First-principles data

Crystal  Case  Functional  Remark  Result
initially bare cubic TaN(100), then modified (N replaced by 3 F: 5.2 per nm²)  recoil ejection of F from the surface, outward normal impulse on an outermost fluorine atom bound to the surface via 2 tantalum neighbors, recoil energy 6.396 eV, one trajectory in a 0.77 nm² simulation cell at 0 K  r2SCAN molecular dynamics  the fragment may still share charge with the slab where its flight was stopped  backward pull on the F atom 6.85 fs into the trajectory 2.60 eV/Å; backward pull on the F atom 14.51 fs into the trajectory 2.37 eV/Å; backward pull on the F atom 21.83 fs into the trajectory 1.85 eV/Å; backward pull on the F atom 31.92 fs into the trajectory 1.16 eV/Å; backward pull on the F atom 43.36 fs into the trajectory 0.57 eV/Å; backward pull on the F atom 53.7 fs into the trajectory 0.38 eV/Å
fluorinated α-Al2O3(0001), 15.3 F nm⁻² in bridging sites  recoil ejection of F from the surface, single trajectory, 13.18 eV given to the F on top of the slab (2 F-Al bonds to the surface), directed 50° off the outward normal along a random unobstructed azimuth, 1.37 nm² lateral cell, 0 K  r2SCAN molecular dynamics  -  backward pull on the F atom 7.28 fs into the trajectory 2.36 eV/Å; backward pull on the F atom 15.13 fs into the trajectory -0.06 eV/Å; backward pull on the F atom 23.52 fs into the trajectory 1.44 eV/Å; backward pull on the F atom 31.73 fs into the trajectory 1.75 eV/Å; backward pull on the F atom 42.78 fs into the trajectory 1.18 eV/Å; backward pull on the F atom 53.5 fs into the trajectory 0.67 eV/Å